With LAK on r²SCAN geometries, we obtain for a Ga atom (bonded to 4 O; to 5 O without the defect; 2.30 Å from the defect) at an O vacancy (charge 0; the missing O was bonded to 2 Ga and 1 Zn; nearest metals Ga at 2.3 Å, Zn at 2.7 Å, Ga at 3.1 Å, Ga at 3.2 Å and Zn at 3.5 Å) in non-crystalline InGaZnO4 (remark: such values missed their lab check; a learned potential made the glass; includes a lasting rearrangement of the glass) a ⁷¹Ga NMR quadrupolar coupling parameter C_Q of 52.9 MHz.